WC run on IrScLiP in F-43m finished: cell volume per atom = 13.8 Å^3/atom
PBEsol run on ZnAuIrZr in I-4m2 (remark: without LO-TO splitting) finished: highest optical phonon frequency at Γ = 224 cm⁻¹
rigid-ion Morse (force field) run on SnZn6O8 in Fm-3m finished: lowest zone-center optical phonon frequency (negative if imaginary) = 75.88 cm⁻¹
PBEsol+SOC run on GaRhCo5Mo in Pmmm finished: density of states within about 0.4 eV of the Fermi energy = 1.257 states/eV per atom, maximum local spin moment = 0.916 μ_B, largest orbital moment magnitude on any atom = 0.054 μ_B
rSCAN run on KF3 in R-3m finished: calculated bandgap energy = 2.80 eV
r2SCAN run on Hg2Cd2SeTe3 in P3m1 finished: lattice constant a = 4.573 angstrom, c = 14.98 angstrom, calculated density = 6.660 g/cm³, average nearest-neighbour interatomic distance = 2.778 angstrom
MACE-MPA-0 (machine-learned potential) run on MoCuMn2O6 in R3 finished: cell volume per atom = 12.3 Å^3/atom
PBEsol run on TaCs3O8 in I-42m finished: bulk elastic modulus = 30 GPa